{"formula": "indium phosphide", "case": "point defect C_In, 1×10²⁰ cm⁻³ neutral defects, each with 1 unpaired electron and carbon relaxed off-center", "xc": "PBEsol (partly with r2SCAN force constants) + T-matrix and Boltzmann transport", "remark": "the same calculation in r2SCAN missed its lab check; leaves out scattering by the defect's spin or reorientation", "loss of lattice thermal conductivity (LTC) at room temperature [%]": 63, "300 K thermal resistivity rise due to defects [m K/kW]": 34}
{"formula": "gallium arsenide", "case": "point defect Be_Ga, net charge -1 per defect, number density 1 x 10^20/cm^3, scattering by free charge carriers excluded", "xc": "HSE06 (partly with r2SCAN force constants) + T-matrix and Boltzmann transport", "remark": "the same calculation in r2SCAN missed its lab check on dopants that give free carriers; the defect's scattering is probably a little low", "loss of lattice thermal conductivity (LTC) at room temperature [%]": 23, "300 K thermal resistivity rise due to defects [m K/kW]": 6.4}
{"formula": "4H-silicon carbide", "case": "point defect Ru_C, 4H structure, k site of the C sublattice, charge state 0, n_def = 1e20 cm⁻³, isotropic average", "xc": "HSE06 (partly with r2SCAN force constants) + T-matrix and Boltzmann transport", "remark": "the same calculation in r2SCAN missed its lab check; from a small supercell, whose images affect the defect strongly; rough, as it relaxed to another structure than r2SCAN's; that move may be an artifact of one k-point", "loss of lattice thermal conductivity (LTC) at room temperature [%]": 70, "300 K thermal resistivity rise due to defects [m K/kW]": 5.0}
{"formula": "wurtzite ZnO", "sg": "P63mc", "case": "Se on O's site, neutral, 1e20 defects/cm³, averaged over directions", "xc": "r2SCAN + T-matrix and Boltzmann transport", "remark": "this method missed its lab check", "loss of lattice thermal conductivity (LTC) at room temperature [%]": 34, "300 K thermal resistivity rise due to defects [m K/kW]": 11}
{"formula": "monoclinic zirconia", "case": "point defect B_Zr, charge state -1, off-site B (interstitial–vacancy-like), free-carrier scattering neglected, defect concentration 1×10²⁰ cm⁻³, directionally averaged", "xc": "r2SCAN + T-matrix and Boltzmann transport", "remark": "this method missed its lab check on dopants that give free carriers; the defect's scattering is probably a little low; the host's anharmonic force constants fit less well than usual", "loss of lattice thermal conductivity (LTC) at room temperature [%]": 22, "300 K thermal resistivity rise due to defects [m K/kW]": 27}
{"formula": "monoclinic hafnium oxide", "sg": "No. 14", "case": "point defect H_O, three-coordinate oxygen site, charge state +1, defect density 1 × 10^20 cm^-3, without electron-phonon scattering, orientationally averaged", "xc": "HSE06 (partly with r2SCAN force constants) + T-matrix and Boltzmann transport", "remark": "the same calculation in r2SCAN missed its lab check on dopants that give free carriers; the defect's scattering is probably a little low; the host's anharmonic force constants fit less well than usual", "loss of lattice thermal conductivity (LTC) at room temperature [%]": 7.6, "300 K thermal resistivity rise due to defects [m K/kW]": 6.3}
{"formula": "indium arsenide", "case": "point defect Ta_In, net charge +2 per defect, number density 1 x 10^20/cm^3, scattering by free charge carriers excluded", "xc": "HSE06 (partly with r2SCAN force constants) + T-matrix and Boltzmann transport", "remark": "the same calculation in r2SCAN missed its lab check on dopants that give free carriers; the defect's scattering is probably a little low; the change in the bonds probably reaches beyond the atoms calculated; from a small supercell, whose images affect the defect strongly", "loss of lattice thermal conductivity (LTC) at room temperature [%]": 48, "300 K thermal resistivity rise due to defects [m K/kW]": 35}
{"formula": "cubic diamond (carbon)", "case": "point defect Cl_i, net charge +1 per defect, number density 1 x 10^20/cm^3, scattering by free charge carriers excluded", "xc": "r2SCAN + T-matrix and Boltzmann transport", "remark": "this method missed its lab check on dopants that give free carriers", "loss of lattice thermal conductivity (LTC) at room temperature [%]": 80, "300 K thermal resistivity rise due to defects [m K/kW]": 1.8}